{"formula": "La₂Ni₂O₃N", "sg": "Fmmm", "xc": "r²SCAN", "remark": "without LO-TO splitting", "highest phonon wavenumber at q = 0 (without LO–TO splitting) [cm⁻¹]": 598}
{"formula": "SrMgAu₂Si₂", "sg": "P3̄m1", "xc": "PBEsol", "ρλ perpendicular to the c-axis [10⁻¹⁶ Ω m²]": 15.55, "out-of-plane (c-axis) ρλ product [10⁻¹⁶ Ω m²]": 17.85, "νH": 0.283, "vL (polycrystal) [km/s]": 4.145, "polycrystalline shear wave velocity [km/s]": 2.280, "elastic Debye temperature θD [K]": 279.6}